First-principles data

KGaSe2 (space group No. 122) was studied in r2SCAN+D3(BJ), where its V/N equals 28.0 Å^3/atom. CrB-type MoB (under biaxial strain of +1% in the (010) plane, other dimensions fixed) was studied in PET-OMat-S (machine-learned potential) (remark: without LO-TO splitting), where its highest Γ-point phonon frequency equals 612 cm-1. Within DFT (PBEsol), Ti4CuAl3 (space group No. 123) is found to have a calculated electronic band gap of 0.00 eV. LaPtNiSi (space group No. 160) was studied in HSE06 hybrid DFT, where its mean density of states in a window of roughly ±0.2 eV centred on EF equals 0.341 states/eV per atom and its avg. Fermi velocity vF equals 7.440 10⁵ m/s. CsScCdCl6 (space group No. 149) was studied in GAM (remark: doubtful: it includes the strain energy of another functional's geometry), where its E_f equals -1.74 eV atom⁻¹. Within PET-OMat-S (machine-learned potential), RuGa2Al6 (space group No. 189) (remark: without LO-TO splitting) is found to have a highest Γ-point phonon frequency of 315 cm-1. Within DFT (PBEsol), SrNi2As2 (space group No. 139) is found to have a mean density of states in a window of roughly ±0.2 eV centred on EF of 0.548 states/eV per atom. CaZn3O4 (space group No. 38) was studied in PBEsol+D3(BJ), where its electron band mass equals 0.24 m_0. In6P3Sb2As (space group No. 12) was studied in PET-OMat-S (machine-learned potential), where its V/N equals 24.2 Å^3/atom. Within GFN1-xTB (tight binding), ordered Si0.5Ge0.125Sn0.375 (space group No. 3) (uniaxial strain ε = +2.4% along [001]) is found to have a lowest Γ-point phonon frequency excluding acoustic modes (imaginary reported as negative) of 32.05 cm-1. Within DFT (PBEsol), NiSi2 (space group No. 225) (under biaxial strain of +1.2% in the (111) plane) (remark: without LO-TO splitting) is found to have a highest Γ-point phonon frequency of 332 cm-1. ordered Mg0.2Zn0.8Se0.4Te0.6 (space group No. 160) was studied in PET-OMat-S (machine-learned potential), where its Hill shear modulus equals 19.93 GPa, its Young's modulus E in the Hill approximation equals 51.79 GPa, its elastic tensor component C11 equals 73.08 GPa, its elastic tensor component C12 equals 28.06 GPa, its elastic tensor component C13 equals 25.03 GPa and its elastic tensor component C33 equals 85.37 GPa. PbMg4TeS2Se2 (space group No. 8) was studied in SOGGA, where its V/N equals 21.8 Å^3/atom. Within PET-MAD-S 1.6 (machine-learned potential), LaCN2F (space group No. 63) is found to have an E_f of -1.93 eV atom⁻¹. Within MS-PBEl, PtNiAl2 (space group I-4m2) is found to have a V/N of 13.2 Å^3/atom. Within DFT (PBEsol), SrYRu2Ge2 (space group No. 99) (at the lattice parameters of SrCaRu2Ge2) is found to have a mean density of states in a window of roughly ±0.2 eV centred on EF of 0.701 states/eV per atom, a free-carrier plasma energy averaged over all directions of 2.432 eV, a basal-plane Drude plasma energy ħω_p of 2.421 eV, a bare c-axis plasma frequency ωp,c of 2.454 eV, an orientation-averaged ρλ product of 21.48 10⁻¹⁶ Ω m² and a ρλ figure of merit for basal-plane transport of 21.51 10⁻¹⁶ Ω m².